Compound, Space group, Functional, Remark, Result
NScZr, "P6̄m2, No. 187", r2SCAN+D3(BJ)-ATM, -, ΔHf -1.4 eV atom⁻¹
MgPScY₂, "P4/mmm, No. 123", DFT-r2SCAN, -, lowest ω_opt(Γ) (< 0 if imaginary) 86.04 cm^-1
ordered BCl₁.₅I₁.₅, "P6̄, No. 174", rVV10, doubtful, directionally averaged hole effective mass (harmonic mean) 1.752 m_0
dhcp Pd, -, DFT-PBEsol, without LO-TO splitting, maximum zone-center phonon frequency (no LO-TO splitting) 230 cm^-1